{"compound": "diffusion of the pair of substitutional Cl and a vacancy on Si sites in bulk fluorite NiSi2", "method": "GGA-PBEsol", "remark": "not checked against measurements", "migration barrier [eV]": 1.60}
{"compound": "a-InGaO (In:Ga = 2:1)", "system": "O atom (bonded to 3 In and 1 Ga; 3.31 Å from the defect) at an O vacancy (charge +2; the missing O was bonded to 4 In; nearest metals In at 2.2 Å, In at 2.3 Å, In at 2.3 Å, In at 2.5 Å and In at 3.6 Å)", "method": "HSE06 on r2SCAN geometries", "remark": "such values missed their lab check; a learned potential made the glass; the sign means little, as η is near 1", "quadrupole coupling C_Q of ¹⁷O [MHz]": 2.24}
{"compound": "InP", "space_group": "F-43m", "system": "cleavage along a (110) plane decorated with H interstitials, H coverage 2.03 nm⁻², i.e. 1 per 2 surface primitive cells, neutral supercell, 2.09 Å interplanar spacing at the cut, both fracture faces terminated by In and P", "method": "PBEsol on rescaled r2SCAN geometries", "remark": "not checked against measurements; may be of another magnetic state", "change in the relaxed work of separation per H atom (its segregation energy from the crystal to the new surface, negative if it embrittles) [eV]": -1.19, "relative change in the relaxed work of separation (from the pure crystal's) [%]": -28.3, "relaxed work of separation (both faces together) [J/m²]": 0.990}
{"compound": "α-cristobalite SiO2(101) slab with single (Q3) silanols at a coverage of 4.9 nm⁻²", "system": "C atom (in C6H18MoN3; bonded to 3 H and N; one of 6 alike) of the adsorbed product of the step O-H* + Mo(NMe2)4 → O-Mo(NMe2)3* + HNMe2, θ = 0.61 nm⁻²", "method": "PBEsol ΔSCF on r2SCAN+rVV10 geometries", "remark": "not checked against measurements; the product may have lower forms", "core-level C 1s binding-energy shift (relative to C bonded to 3 H and N in gaseous Mo(NMe2)4) [eV]": 0.36}
{"compound": "hydroxylated (-111) surface of monoclinic HfO2 with 2.3 terminal and 2.3 bridging OH groups per nm²", "system": "C atom (bonded to 3 H and Si; one of 3 alike) of intact adsorbed SiMe3F, θ = 0.76 nm⁻²", "method": "PBEsol ΔSCF on r2SCAN+rVV10 geometries", "remark": "not checked against measurements; at best metastable, as a reacted form is lower", "core-level C 1s binding-energy shift (relative to C bonded to 3 H and Si in gaseous SiMe3F) [eV]": -0.15}
{"compound": "Al3Sc", "space_group": "Pm-3m", "system": "vacancy-assisted Y migration, starting from Y_Al + V_Al, lowest-energy pair with Y moved to the Sc site", "method": "RPBE on r2SCAN geometries", "remark": "not checked against measurements; activation energies built on it missed their lab check", "migration barrier (in all three dimensions) [eV]": 1.56, "top of the highest hop in which the guest moves (above the lowest guest-vacancy pair) [eV]": 1.56}
{"compound": "parallel-plate capacitor of wurtzite-type Al0.67Sc0.33N(0001) with both Mo(110) plates grounded", "system": "8 cation planes thick, ordered alloy with zigzag chains of the rarer cation, bcc Mo strained to fit the film, single domain, with Y in place of all the outermost cations at its top interface, polarized toward the top interface, at the interface that the polarization points toward", "method": "r2SCAN+rVV10", "remark": "not checked against measurements; an interface reacted", "distance from the film's outermost cations to the electrode's first plane [Å]": 2.96, "buckling of the electrode's first plane [Å]": 0.22, "Bader charge of the nearer half of the electrode [e/nm²]": -1.85, "mean Bader charge of the film's outermost N [e]": -1.82, "greatest height of the film's N beyond its outermost cations [Å]": 1.61}
{"compound": "gas-phase ligand exchange NiH(tmeda)Cl + AlH3 → NiH2(tmeda) + AlH2Cl", "system": "tmeda: tetramethylethylenediamine", "method": "ωB97X-D3(BJ)", "remark": "a ground state's spin is unsure", "transition-state entropy at 298 K and 1 bar (relative to the separated reactants, singlet path, step 2 of 2) [J/(mol K)]": -176.7, "zero-point contribution to the transition-state enthalpy (relative to the separated reactants, singlet path, step 2 of 2) [kJ/mol]": 14.0}
{"compound": "SiBrI3 surface species on a Mo5Si3(110) slab with silicon termination", "method": "detailed balance with unit sticking on optB88-vdW//rev-vdW-DF2", "remark": "the same calculation in rev-vdW-DF2 missed its lab check on binding energies", "log10 of the desorption rate constant in s⁻¹ (200 °C)": -8.7, "log10 of the desorption rate constant in s⁻¹ (300 °C)": -4.2, "log10 of the desorption rate constant in s⁻¹ (400 °C)": -1.0}
{"compound": "amorphous-phase Nb2O5", "system": "one H2O molecule", "method": "transition-state theory on r2SCAN on r2SCAN+rVV10 geometries", "remark": "not checked against measurements; a learned potential made the glass; may hold only below about 10^-8 Pa; for the intact gas, which may also react with the glass; uncertain by an order of magnitude or more; a real film may be far more permeable; in some cells one of the path's saddles is unconfirmed, so the barrier may be too low, or a lower path may be missing, or what the saddle joins is unconfirmed, or the barrier is only a lower bound for its path, or the energy may include a settling of the glass", "log10 of the permeability in mol/(m s Pa) (dilute gas, 25 °C, median over 5 cells)": -22.7}
{"compound": "rhombohedral LiNbO3", "space_group": "R3c", "system": "Ir_Li", "method": "HSE", "remark": "spin-orbit coupling matters here, and is left out; less sure for a partly filled d or f shell; the host's gap is unsure", "transition level above valence band (+2/-2) [eV]": 4.23, "transition level below conduction band (+2/-2) [eV]": 0.90, "transition level above valence band (-2/-4) [eV]": 4.72, "transition level below conduction band (-2/-4) [eV]": 0.41}
{"compound": "amorphous In-Ga-Zn oxide (In:Ga:Zn = 4:1:1)", "system": "O atom (neighbours Zn at 2.08 Å (which has 5 O), In at 2.10 Å (6 O), In at 2.14 Å (6 O), In at 2.30 Å (6 O)), defect-free, quenched sample 5", "method": "r2SCAN ΔSCF", "remark": "not checked against measurements; a learned potential made the glass", "core-level O 1s binding-energy shift (relative to its element's mean in the defect-free film) [eV]": -0.34}
{"compound": "monoclinic ZrO2", "system": "Cd_Zr, total magnetization (μB): 0 for q = 0, 1 for q = -1", "method": "HISS", "remark": "a lower electronic state was found; one charge is never the lowest (negative U); one vibration describes it poorly; the host also self-traps holes; such barriers missed their lab check, and real ones can be far lower", "classical capture barrier from the configuration-coordinate curves (hole capture at charge -1) [eV]": 0.30}
{"compound": "VN", "space_group": "P-6m2", "system": "Bi migration by the vacancy mechanism, on V's site, paired with a vacancy of V", "method": "optB86b-vdW on r2SCAN geometries", "remark": "the same calculation in r2SCAN missed its lab check; a structure wasn't relaxed in its final electronic state", "activation energy of diffusion at a fixed vacancy concentration [eV]": 1.95}
{"compound": "zinc-blende CdS", "space_group": "F-43m", "system": "vanadium (V, which isn't a vacancy) on Cd's site, with the pure elements as reservoirs", "method": "rev-vdW-DF2 with HSE06 band edges", "remark": "not checked against measurements", "formation energy with Fermi level in mid gap [eV]": -0.17, "most stable charge with Fermi level in mid gap [e]": 1}
{"compound": "amorphous multicomponent oxide with In, Ga and Zn cations in a mole ratio of 1:3:6", "system": "O atom (bonded to 4 Zn at 1.93 to 2.04 Å) (the lower in coupling of 2 such), pristine, quenched model 6", "method": "LAK on r2SCAN geometries", "remark": "such values missed their lab check; a learned potential made the glass", "quadrupole coupling C_Q of ¹⁷O [MHz]": 0.80}
{"compound": "N/Cl anion-codoped Pca21 ZrO2, N on 3.12% and Cl on 3.12% of the anion sublattice", "system": "at zero stress, Zr32O60N2Cl2 supercell without domain walls, tensor axes: 1 long axis, 3 along P (P = 0 in fluorite)", "method": "GGA-PBEsol", "remark": "not checked against measurements", "piezoelectric constant e33 [C/m²]": -1.48, "piezoelectric constant e31 [C/m²]": -1.60, "piezoelectric constant e32 [C/m²]": -1.82, "piezoelectric constant e15 [C/m²]": -0.30, "piezoelectric constant e24 [C/m²]": 0.67}
{"compound": "Mn solute at the bcc Mo Σ13 (431)[-111] STGB", "system": "dopant on Mo site, 0.99 dopant atoms/nm²", "method": "LDA + Landauer transport", "remark": "the same calculation in r2SCAN missed its lab check on pure metals' clean boundaries; what a magnetic solute adds depends strongly on the functional; the functionals differ on the solute's moment; may not be converged; its magnetic state is unsure", "specific resistance of one spin channel alone (spin up) [fΩ m²]": 1.52, "specific resistance of one spin channel alone (spin down) [fΩ m²]": 1.52}
{"compound": "amorphous In-Ga-Zn oxide (In:Ga:Zn = 2:1:2)", "system": "O atom (bonded to 1 In, 1 Ga and 1 Zn at 1.83 to 2.16 Å), defect-free, quenched sample 6", "method": "LAK on r2SCAN geometries", "remark": "such values missed their lab check; a learned potential made the glass", "quadrupole coupling C_Q of ¹⁷O [MHz]": 4.60}
{"compound": "vapor-phase ligand metathesis of WH3(O)Cl with AlH3 giving WH4(O) and AlH2Cl", "method": "ωB97X-D3(BJ)", "W-Cl distance (reacting bond in the first reactant) [Å]": 2.27, "W-Cl Mayer bond order (reacting bond in the first reactant)": 1.09, "Hirshfeld charge on the W in the first reactant [e]": 0.56, "Al-H distance (reacting bond in the second reactant) [Å]": 1.59, "Al-H Mayer bond order (reacting bond in the second reactant)": 0.95, "Hirshfeld charge on the Al in the second reactant [e]": 0.49}
{"compound": "non-crystalline InGaZnO4 formed by cooling at 3 kelvin per picosecond", "system": "O atom (bonded to 1 Ga and 3 Zn; 2.70 Å from the defect) at an O vacancy holding one H (charge -1; as H on metal; the missing O was bonded to 2 In and 2 Zn; nearest metals In at 1.7 Å, Zn at 1.9 Å, In at 2.1 Å, Zn at 2.4 Å and Ga at 3.4 Å)", "method": "r²SCAN", "remark": "such values missed their lab check; a learned potential made the glass; it may ionize in a larger cell; metals trap two of the electrons, and in HSE06 such forms are almost never as stable as charge +1", "quadrupole coupling C_Q of ¹⁷O [MHz]": -2.80, "field-gradient asymmetry η": 0.63}
{"compound": "clean (10-10) surface of wurtzite ZnO", "system": "surface Zn atom (bonded to 3 O, and to N of the adsorbate; 0.3 Å above the adsorbate-free surface's top heavy atom) beside the adsorbed product of the step SiH3* → SiH2* + H* (earlier: SiH3(NiPr2) dissociates at its bond to NiPr2), θ = 0.75 nm⁻²", "method": "PBEsol ΔSCF on r2SCAN+rVV10 geometries", "remark": "its lab check passed, but had no case like this; the product may have lower forms", "core-level Zn 2p3/2 binding-energy shift (relative to the substrate's own line) [eV]": 0.74}
{"compound": "NbSi2", "space_group": "P6222", "system": "C40, tension ∥ [0001], all other σ_ij = 0", "method": "r²SCAN", "remark": "not checked against measurements; approximate; only a few wavevectors were tested", "true stress at the first instability (by a soft phonon) [GPa]": 34.8, "engineering tensile strain at the first instability [%]": 15.1}
{"compound": "Cl-terminated Si0.5Ge0.5(100)-(2×1) (one Cl per dimer atom)", "system": "F atom (bonded to Si of the surface; F-surface Si 1.61 Å) of reacted F2 (split into 2 × F (on Si)), θ = 0.82 nm⁻²", "method": "PBEsol ΔSCF on r2SCAN+rVV10 geometries", "remark": "one random arrangement of the alloy; other products may be lower", "core-level F 1s binding energy (from the vacuum level of the adsorbate-free surface, calibrated to one measured line) [eV]": 691.08}